{"compound": "2H-molybdenum(IV) telluride", "space_group": "P63/mmc", "system": "W interstitial defect", "method": "r²SCAN+rVV10", "QTAIM charge of the W atom with the defect in the +2 charge state [e]": 0.61, "QTAIM charge of the W atom with the defect in the +1 charge state [e]": 0.62, "QTAIM charge of the W atom with the defect in the -1 charge state [e]": 0.58}
{"compound": "α-molybdic anhydride", "system": "W interstitial defect", "method": "r²SCAN+rVV10", "remark": "this charge state isn't settled", "QTAIM charge of the W atom with the defect in the +6 charge state [e]": 3.11, "QTAIM charge of the W atom with the defect in the +5 charge state [e]": 3.11, "QTAIM charge of the W atom with the defect in the +4 charge state [e]": 3.10, "QTAIM charge of the W atom with the defect in the +3 charge state [e]": 3.03, "QTAIM charge of the W atom with the defect in the 0 charge state [e]": 2.55}